{"formula": "amorphous In-Ga-Zn-O (In:Ga:Zn = 1:1:2)", "case": "O atom (bonded to 1 In, 1 Ga and 1 Zn; 3.75 Å from the defect) at interstitial H (charge -1; as H on metal; nearest metals Ga at 1.7 Å, Zn at 1.8 Å, Zn at 2.3 Å, Ga at 2.4 Å and Ga at 3.5 Å)", "xc": "HSE06 on r2SCAN geometries", "remark": "such values missed their lab check; a learned potential made the glass; usually not the lowest form at this charge", "¹⁷O quadrupolar coupling constant C_Q [MHz]": 4.93}
{"formula": "amorphous In-Ga-Zn-O (In:Ga:Zn = 1:3:6)", "case": "O atom (bonded to 2 Ga and 1 Zn; 3.77 Å from the defect) at an O vacancy (charge 0; the missing O was bonded to 1 Ga and 3 Zn; nearest metals Zn at 1.4 Å, Ga at 1.6 Å, Zn at 2.4 Å, Zn at 2.6 Å and Zn at 3.3 Å)", "xc": "r2SCAN meta-GGA", "remark": "such values missed their lab check; a learned potential made the glass; includes a lasting rearrangement of the glass", "¹⁷O quadrupolar coupling constant C_Q [MHz]": 4.94, "quadrupole asymmetry parameter η": 0.09}
{"formula": "amorphous In-Ga-Zn-O (In:Ga:Zn = 1:2:1)", "case": "O atom (bonded to 1 In, 2 Ga and 1 Zn; 2.94 Å from the defect) at an O vacancy (charge 0; the missing O was bonded to 1 In and 2 Ga; nearest metals Ga at 1.5 Å, Ga at 1.6 Å, In at 2.3 Å, Zn at 2.9 Å and Zn at 2.9 Å)", "xc": "LAK on r2SCAN geometries", "remark": "such values missed their lab check; a learned potential made the glass", "¹⁷O quadrupolar coupling constant C_Q [MHz]": 2.99}
{"formula": "amorphous indium gallium oxide with an atomic In:Ga ratio of 1:2", "case": "O atom (bonded to 2 In and 1 Ga; 3.46 Å from the defect) at an O vacancy with one H 2.7 Å away (charge -1; as H on metal; the missing O was bonded to 1 In and 2 Ga; the metals nearest to the vacant site are Ga at 0.8 Å, In at 2.3 Å, Ga at 2.8 Å, Ga at 3.2 Å and Ga at 3.5 Å)", "xc": "r2SCAN meta-GGA", "remark": "such values missed their lab check; a learned potential made the glass; metals trap two of the electrons, and in HSE06 such forms are almost never as stable as charge +1", "¹⁷O quadrupolar coupling constant C_Q [MHz]": 4.19, "quadrupole asymmetry parameter η": 0.41}
{"formula": "amorphous In-Ga-Zn-O (In:Ga:Zn = 5:1:6)", "case": "O atom (bonded to 2 In, 1 Ga and 1 Zn; 3.46 Å from the defect) at an O vacancy (charge +2; the missing O was bonded to 2 In and 1 Ga; nearest metals Ga at 1.8 Å, In at 2.4 Å, In at 2.6 Å, Zn at 3.2 Å and In at 3.5 Å)", "xc": "r2SCAN meta-GGA", "remark": "such values missed their lab check; a learned potential made the glass", "¹⁷O quadrupolar coupling constant C_Q [MHz]": -1.95, "quadrupole asymmetry parameter η": 0.61}
{"formula": "amorphous gallium zinc oxide with an atomic Ga:Zn ratio of 5:1", "case": "O atom (bonded to 3 Ga and 1 Zn at 1.85 to 2.04 Å), defect-free, quenched sample 4", "xc": "HSE06 on r2SCAN geometries", "remark": "such values missed their lab check; a learned potential made the glass; the sign means little, as η is near 1", "¹⁷O quadrupolar coupling constant C_Q [MHz]": -3.07}
{"formula": "amorphous In-Ga-Zn oxide (In:Ga:Zn = 2:1:3)", "case": "O atom (bonded to 1 In, 1 Ga and 1 Zn at 1.86 to 2.15 Å), defect-free, quenched sample 6", "xc": "HSE06 on r2SCAN geometries", "remark": "such values missed their lab check; a learned potential made the glass", "¹⁷O quadrupolar coupling constant C_Q [MHz]": 5.24}
{"formula": "amorphous In-Ga-Zn-O (In:Ga:Zn = 3:2:1)", "case": "O atom (bonded to 1 In, 1 Ga and 1 Zn at 1.82 to 2.10 Å), defect-free, quenched sample 7", "xc": "HSE06 on r2SCAN geometries", "remark": "such values missed their lab check; a learned potential made the glass", "¹⁷O quadrupolar coupling constant C_Q [MHz]": 4.89}
{"formula": "amorphous Ga-Zn oxide (Ga:Zn = 1:1)", "case": "O atom (bonded to 2 Ga and 1 Zn at 1.82 to 2.18 Å), defect-free, quenched sample 3", "xc": "r2SCAN meta-GGA", "remark": "such values missed their lab check; a learned potential made the glass", "¹⁷O quadrupolar coupling constant C_Q [MHz]": 3.91, "quadrupole asymmetry parameter η": 0.39}
{"formula": "amorphous In-Ga-Zn oxide (In:Ga:Zn = 2:3:1)", "case": "O atom (bonded to 2 In, 1 Ga and 1 Zn at 1.96 to 2.33 Å), defect-free, quenched sample 6", "xc": "HSE06 on r2SCAN geometries", "remark": "such values missed their lab check; a learned potential made the glass", "¹⁷O quadrupolar coupling constant C_Q [MHz]": -2.17}
{"formula": "amorphous gallium zinc oxide with an atomic Ga:Zn ratio of 2:1", "case": "O atom (bonded to 3 Ga; 3.67 Å from the defect) at interstitial H (charge -1; as H on metal; nearest metals Ga at 1.6 Å, Zn at 1.8 Å, Ga at 3.0 Å, Ga at 3.1 Å and Ga at 3.2 Å)", "xc": "r2SCAN meta-GGA", "remark": "such values missed their lab check; a learned potential made the glass; usually not the lowest form at this charge; includes a lasting rearrangement of the glass", "¹⁷O quadrupolar coupling constant C_Q [MHz]": 6.22, "quadrupole asymmetry parameter η": 0.30}
{"formula": "amorphous indium gallium oxide with an atomic In:Ga ratio of 2:1", "case": "O atom (bonded to 3 In and 1 Ga; 3.33 Å from the defect) at an O vacancy holding two H (charge 0; as two H on metals; the missing O was bonded to 1 In and 2 Ga; nearest metals Ga at 2.0 Å, Ga at 2.1 Å, In at 2.4 Å, In at 2.9 Å and Ga at 3.6 Å)", "xc": "HSE06 on r2SCAN geometries", "remark": "such values missed their lab check; a learned potential made the glass; the sign means little, as η is near 1", "¹⁷O quadrupolar coupling constant C_Q [MHz]": 3.02}
{"formula": "amorphous In2O3", "case": "O atom (bonded to 3 In; 3.98 Å from the defect) at an O vacancy holding one H (charge -1; as H on metal; the missing O was bonded to 4 In; nearest metals In at 1.9 Å, In at 2.2 Å, In at 2.4 Å, In at 2.4 Å and In at 3.4 Å)", "xc": "LAK on r2SCAN geometries", "remark": "such values missed their lab check; a learned potential made the glass; it may ionize in a larger cell; metals trap two of the electrons, and in HSE06 such forms are almost never as stable as charge +1; includes a lasting rearrangement of the glass", "¹⁷O quadrupolar coupling constant C_Q [MHz]": 4.48}
{"formula": "amorphous In-Ga-Zn-O (In:Ga:Zn = 1:4:1)", "case": "O atom (of a hydroxyl; neighbours Ga at 1.97 Å (which has 5 O), In at 2.15 Å (6 O), Zn at 2.21 Å (5 O); H at 0.997 Å; 1.0 Å from the defect) at interstitial H (charge +1; as a hydroxyl; nearest metals Zn at 2.5 Å, Ga at 2.6 Å, In at 2.6 Å, Ga at 2.8 Å and Ga at 2.8 Å)", "xc": "LAK on r2SCAN geometries", "remark": "such values missed their lab check; a learned potential made the glass; includes a lasting rearrangement of the glass", "¹⁷O quadrupolar coupling constant C_Q [MHz]": -5.15, "quadrupole asymmetry parameter η": 0.74}
{"formula": "amorphous indium zinc oxide with an atomic In:Zn ratio of 1:2", "case": "O atom (bonded to 2 In and 2 Zn; 3.58 Å from the defect) at an O vacancy (charge +2; the missing O was bonded to 1 In and 3 Zn; nearest metals Zn at 1.8 Å, In at 2.5 Å, Zn at 2.5 Å, Zn at 2.6 Å and In at 3.3 Å)", "xc": "HSE06 on r2SCAN geometries", "remark": "such values missed their lab check; a learned potential made the glass; includes a lasting rearrangement of the glass", "¹⁷O quadrupolar coupling constant C_Q [MHz]": 3.05}
{"formula": "InGaZnO4 (amorphous, low density, 4.75 g/cm³)", "case": "O atom (bonded to 2 In and 1 Zn; 2.88 Å from the defect) at an O vacancy holding one H (charge +1; as H on metal; the missing O was bonded to 2 In and 1 Ga; nearest metals Ga at 1.7 Å, In at 2.2 Å, In at 2.3 Å, Ga at 3.0 Å and Zn at 3.1 Å)", "xc": "HSE06 on r2SCAN geometries", "remark": "such values missed their lab check; a learned potential made the glass", "¹⁷O quadrupolar coupling constant C_Q [MHz]": 5.42}
{"formula": "amorphous In-Ga-Zn-O (In:Ga:Zn = 4:1:1)", "case": "O atom (bonded to 4 In at 2.12 to 2.26 Å), defect-free, quenched sample 5", "xc": "HSE06 on r2SCAN geometries", "remark": "such values missed their lab check; a learned potential made the glass", "¹⁷O quadrupolar coupling constant C_Q [MHz]": 2.45}
{"formula": "amorphous indium gallium oxide with an atomic In:Ga ratio of 1:5", "case": "O atom (bonded to 1 In and 2 Ga; 3.57 Å from the defect) at an O vacancy (charge 0; the missing O was bonded to 1 In and 2 Ga; nearest metals Ga at 1.6 Å, Ga at 2.1 Å, In at 2.2 Å, Ga at 3.0 Å and Ga at 3.3 Å)", "xc": "r2SCAN meta-GGA", "remark": "such values missed their lab check; a learned potential made the glass", "¹⁷O quadrupolar coupling constant C_Q [MHz]": 5.29, "quadrupole asymmetry parameter η": 0.74}
{"formula": "amorphous In-Zn oxide (In:Zn = 1:5)", "case": "O atom (bonded to 2 In and 2 Zn at 1.95 to 2.37 Å), defect-free, quenched sample 4", "xc": "HSE06 on r2SCAN geometries", "remark": "such values missed their lab check; a learned potential made the glass", "¹⁷O quadrupolar coupling constant C_Q [MHz]": -2.28}
{"formula": "amorphous indium zinc oxide with an atomic In:Zn ratio of 1:3", "case": "O atom (bonded to 1 In and 3 Zn at 1.95 to 2.09 Å), defect-free, quenched sample 7", "xc": "r2SCAN meta-GGA", "remark": "such values missed their lab check; a learned potential made the glass", "¹⁷O quadrupolar coupling constant C_Q [MHz]": 2.16, "quadrupole asymmetry parameter η": 0.58}
{"formula": "amorphous In-Ga-Zn-O (In:Ga:Zn = 5:1:3)", "case": "O atom (bonded to 4 In at 2.12 to 2.26 Å), defect-free, quenched sample 5", "xc": "r2SCAN meta-GGA", "remark": "such values missed their lab check; a learned potential made the glass", "¹⁷O quadrupolar coupling constant C_Q [MHz]": -1.57, "quadrupole asymmetry parameter η": 0.59}
{"formula": "amorphous indium zinc oxide with an atomic In:Zn ratio of 2:1", "case": "O atom (bonded to 2 In and 2 Zn; 3.16 Å from the defect) at interstitial H (charge -1; as H on metal; nearest metals Zn at 1.7 Å, In at 1.9 Å, In at 2.7 Å, In at 3.1 Å and In at 3.2 Å)", "xc": "r2SCAN meta-GGA", "remark": "such values missed their lab check; a learned potential made the glass; usually not the lowest form at this charge; the sign means little, as η is near 1", "¹⁷O quadrupolar coupling constant C_Q [MHz]": 2.06, "quadrupole asymmetry parameter η": 0.98}
{"formula": "amorphous indium zinc oxide with an atomic In:Zn ratio of 5:1", "case": "O atom (bonded to 4 In; 2.86 Å from the defect) at an O vacancy holding two H (charge +2; as one H on metal and a hydroxyl; the missing O was bonded to 2 In and 1 Zn; nearest metals Zn at 1.9 Å, In at 2.3 Å, In at 2.5 Å, Zn at 2.7 Å and In at 3.4 Å)", "xc": "r2SCAN meta-GGA", "remark": "such values missed their lab check; a learned potential made the glass", "¹⁷O quadrupolar coupling constant C_Q [MHz]": 3.84, "quadrupole asymmetry parameter η": 0.70}
{"formula": "amorphous gallium zinc oxide with an atomic Ga:Zn ratio of 1:2", "case": "O atom (bonded to 1 Ga and 2 Zn; 3.41 Å from the defect) at an O vacancy (charge +2; the missing O was bonded to 1 Ga and 3 Zn; nearest metals Ga at 2.1 Å, Zn at 2.3 Å, Zn at 2.4 Å, Zn at 2.5 Å and Zn at 3.2 Å)", "xc": "LAK on r2SCAN geometries", "remark": "such values missed their lab check; a learned potential made the glass", "¹⁷O quadrupolar coupling constant C_Q [MHz]": 4.49}